Computed values

formula, symmetry, functional, remark, result
NbCs₂RbO₄, "I4̄2m, no. 121", DFT (PBEsol), -, directionally averaged hole effective mass (harmonic mean) 2.025 mₑ; Hill shear modulus 6.89 GPa; Hill Young's modulus EH 19.14 GPa; elastic constant C11 35.83 GPa; elastic constant C12 22.74 GPa
B₂CSe, "I4̄2d, no. 122", DFT (LDA), -, directionally averaged hole effective mass (harmonic mean) 0.352 mₑ
Ba₂Te₂SeS, "P1, no. 1", mBEEF, "doubtful: the k-mesh, or the interpolation on it, may be too coarse", "directionally averaged hole effective mass (harmonic mean) 0.036 mₑ; E_mix (ref. Ba₂Se₃S and Ba₂Te₃S, both P1) 13.05 meV atom⁻¹"
TaRb₃Te₂Po₂, "Fmm2, no. 42", MVS, -, directionally averaged hole effective mass (harmonic mean) 0.857 mₑ
I₄BrCl, "C2, no. 5", optB86b-vdW, -, directionally averaged hole effective mass (harmonic mean) 0.691 mₑ
AlNbO4, I-4m2, SCAN, -, directionally averaged hole effective mass (harmonic mean) 2.826 mₑ
AuCaBaP, "F4̄3m, no. 216", DFT (PBEsol), -, directionally averaged hole effective mass (harmonic mean) 0.244 mₑ; Hill shear modulus 18.22 GPa; Hill Young's modulus EH 48.76 GPa; elastic constant C11 100.6 GPa; elastic constant C12 25.10 GPa
MgZnCd2S2Se2, Pm, DFT (r2SCAN), -, "directionally averaged hole effective mass (harmonic mean) 0.400 mₑ; frequency of the highest optical mode at Γ in the computed cell 342.9 cm^-1; E_mix (ref. MgCd₃S₂Se₂ and MgZn₃S₂Se₂, both Pm) 14.13 meV atom⁻¹"